Simulation summary

## platinum scandium indium telluride (Pt$_2$ScInTe$_5$) [P3m1, No. 156]
r2SCAN+rVV10 results
V/N: 26 Å³ per atom

## magnesium zirconium telluride (MgZrTe$_3$) [P2/m, No. 10]
r2SCAN+rVV10 results
V/N: 29 Å³ per atom

## sodium iridium oxide (Na$_4$IrO$_4$) [I4/m, No. 87]
DFT-r2SCAN results
largest atomic magnetic moment: 1.17 Bohr magnetons
magnetisation μ$_{0M}$: 0.00 T
min(E$_{non}$-FM) − E$_{FM}$: -9 meV per magnetic atom

## GeO$_3$Zn$_2$ [P$\bar{1}$, No. 2]
DFT-r2SCAN results
formation enthalpy: -1.5 eV/atom

## strontium gallium selenide (SrGa$_2$Se$_4$) [I422, No. 97]
r2SCAN+rVV10 results
V/N: 26 Å³ per atom

## AsIn$_3$S$_4$ [P2$_1$/m, No. 11], spin-paired calculation
r2SCAN+rVV10 results
theoretical density: 4.57 g/cm^3
cohesive energy E$_c$: 3.53 eV/atom

## cobalt chromium telluride (CoCr$_4$Te$_8$) [P$\bar{3}$m1, No. 164]
DFT-r2SCAN results
magnetic anisotropy field μ₀H_K calculated self-consistently with r²SCAN: 2.5 T
self-consistent magnetic hardness factor κ at the r2SCAN level: 1.74
theoretical limit of the maximum energy product (self-consistent r2SCAN): 34 kJ/m³
magnetization μ_0M (r2SCAN): 0.41 T

## Cs2S [Fm-3m]
AFQMC on cohesion (against r2SCAN) results
AFQMC correction to E$_{coh}$: 0.07 eV/atom

## barium tantalum oxide (Ba$_3$Ta$_4$O$_{12}$) [P4/mmm, No. 123]
DFT-r2SCAN results
theoretical density: 8.33 g/cm^3
energy above the convex hull of competing phases: 25 meV atom⁻¹
cohesive energy E$_c$: 7.00 eV/atom
DOS at the Fermi level: 0.20 per eV per atom

## Nb12CrGa5C6 [Amm2]
DFT-r2SCAN results
formation enthalpy: -0.5 eV/atom

## intermetallic Nb$_2$In [I4/mmm, No. 139]
DFT-r2SCAN results
V/N: 19 Å³ per atom

## intermetallic LiZnIn$_3$Bi$_4$ [R3m, No. 160], (01$\bar{1}$2) surface
r2SCAN+rVV10 results
surface formation energy: 0.5 J/m²

## intermetallic CaMgCoNi$_3$ [R3m, No. 160], double counting: fixed, bands: r2scan, kelvin: 600
r2SCAN+DMFT at 600 K with a fixed double counting results
minimum of the magnetic-ion character at the VBM and at the CBM (DMFT, 0 if gapless or if the gap is set by a wide band): 0.00 %

## PoTe$_3$V$_4$ [Pmm2, No. 25]
r2SCAN+rVV10 results
V/N: 23 Å³ per atom

## Ba3Sb2P4 [P-1]
DFT-r2SCAN results
theoretical density: 4.60 g/cm^3
energy above the convex hull of competing phases: 53 meV atom⁻¹
cohesive energy E$_c$: 3.67 eV/atom

## vanadium manganese germanide (V$_2$Mn$_3$Ge) [P6$_3$/mmc, No. 194]
DFT-r2SCAN results
rigidity modulus: 62 GPa
Young modulus: 142 GPa

## manganese technetium oxide (MnTcO$_3$) [R3c, No. 161]
r2SCAN with spin-orbit coupling results
canting-induced net magnetic moment per magnetic atom: 0.004 Bohr magnetons
angle of spin canting: 0.12 °

## LaVMnB6 [Imm2], double counting: fixed, bands: r2scan, kelvin: 600
r2SCAN+DMFT at 600 K with a fixed double counting, paramagnetic results
DMFT-calculated electronic gap of the paramagnet: 0.0 eV
largest single-axis instantaneous local moment from dynamical mean-field theory: 2.04 Bohr magnetons

## manganese sulfide (MnS$_2$) [R$\bar{3}$m, No. 166]
r2SCAN+rVV10 results
net magnetic moment μ: 0.0 Bohr magnetons per atom

## tantalum platinum boride (TaPt$_2$B) [P$\bar{3}$m1, No. 164]
DFT-r2SCAN results
theoretical density: 18.21 g/cm^3
energy above the convex hull of competing phases: 75 meV atom⁻¹
cohesive energy E$_c$: 7.02 eV/atom
DOS at the Fermi level: 0.40 per eV per atom

## O$_3$SScTa [C2/m, No. 12]
r2SCAN+rVV10 results
formation enthalpy: -3.0 eV/atom

## Mg4SnB2 [P-3m1]
DFT-r2SCAN results
formation enthalpy: -0.1 eV/atom

## chromium oxide (Cr$_3$O$_5$) [C2/c, No. 15]
r2SCAN+U results
theoretical density: 4.96 g/cm^3
energy above the convex hull of competing phases: 11 meV atom⁻¹
DOS at the Fermi level: 0.14 per eV per atom

## Zn3O2 [P-4m2]
DFT-r2SCAN results
formation enthalpy: -1.2 eV/atom